Computed values

crystal; space group; system; method; remark; result
VTl2ClF5; I4mm; -; PBEsol; -; volume 18.5 Å³ per atom
Nb8Ru intermetallic; I4/mmm; -; PET-OMat-S (machine-learned potential); -; bulk modulus 187 GPa
PdAl3; P21/m; -; PBEsol; -; density of states within about 0.4 eV of the Fermi level 0.280 states/eV per atom
Ca2MgCu2 intermetallic; P-3m1; Al-for-Mg substitution, sublattice concentration 1/6; GAM; doubtful: it relaxed to a cell whose proportions differ from the given one's by over 8%; density of states within about 0.4 eV of the Fermi level 0.688 states/eV per atom
YAlCO; P63mc; -; BEEF-vdW; -; hole mass (harmonic mean over directions) 0.636 m_e
TaTi2O6; P-31m; -; PBEsol; without LO-TO splitting; top optical phonon 760 cm⁻¹
barium hafnium molybdenum oxide Ba2HfMoO6; Fm-3m; neutral Ba-site vacancy, supercell of 40 atoms; OFR2; -; "density of states within about 0.4 eV of the Fermi level 0.398 states/eV per atom; spin polarisation near the Fermi level 31.93 %; net spin moment of the cell 2.577 μB; largest spin moment on one atom 0.516 μB"
manganese gallium germanide MnGaGe; P4/nmm; Si-for-Ge substitution, sublattice concentration 1/8; HSE06; -; "density of states within about 0.4 eV of the Fermi level 0.269 states/eV per atom; spin polarisation near the Fermi level -3.02 %; net spin moment of the cell 30.12 μB; largest spin moment on one atom 4.017 μB"
Ge4SeTe3; Cm; neutral Te-site vacancy (site 1 of 3), 32-atom supercell, referenced to the pure elements; HSE06; doubtful: it includes the strain energy of another functional's geometry; defect formation energy 2.08 eV
AgCu3Al12 intermetallic; Fmmm; Mn-for-Cu substitution (next to 4 Ag and 8 Al), sublattice concentration 1/6; HSE06; -; "density of states within about 0.4 eV of the Fermi level 0.271 states/eV per atom; spin polarisation near the Fermi level -7.23 %; net spin moment of the cell 4.059 μB; largest spin moment on one atom 4.133 μB"
YMn2Si; R3m; (11-20) surface, 7.7 Å film; PBEsol; doubtful; net moment 0.44 μB per atom
FeCo5 intermetallic; Cmmm; -; PBEsol; -; net moment 1.75 μB per atom